At the PBEsol level, the (001) surface of MoP4 (C2/c) (8.1 Å film) shows an electron work function of 4.84 eV.
At the PBEsol level, F substituting for N in rock-salt HfN (Fm-3m) (1 in 16) shows a near-Fermi-level density of states (DOS, window half-width ≈ 0.4 eV) of 0.313 states/eV per atom.
At the LDA level, trigonal SnGe<sub>2</sub> (No. 156) shows a near-Fermi-level density of states (DOS, window half-width ≈ 0.4 eV) of 0.090 states/eV per atom.
According to WC, the (11-20) surface of wurtzite InP (P63mc) (8.4 Å film) (remark: doubtful: it includes the strain energy of another functional's geometry) has a surface energy per unit area of 0.59 J m⁻². In the lab, InP (F-43m) shows a surface energy of 0.86 J/m² (single crystal, (110) face, indentation bend fracture).
At the optB88-vdW level, a free-standing 2D crystal of Pb<sub>3</sub>Si<sub>2</sub>C<sub>3</sub> shows a near-Fermi-level density of states (DOS, window half-width ≈ 0.4 eV) of 0.216 states/eV per atom.
According to LDA, a sheet of Hf4S3TeSe4 (remark: doubtful) has an IP of 5.39 eV.
At the PBE level, a (10-10) slab of rhombohedral Li<sub>6</sub>AgZn (No. 166) (6.5 Å film) shows a near-Fermi-level density of states (DOS, window half-width ≈ 0.2 eV) of 0.386 states/eV per atom.
According to PBEsol, a zinc atom occupying an indium lattice site in monoclinic ScInSi<sub>2</sub>O<sub>7</sub> (No. 5) (1 in 4) has a cell spin magnetic moment of 1 μ_B and a largest on-site spin moment of 0.107 μ_B.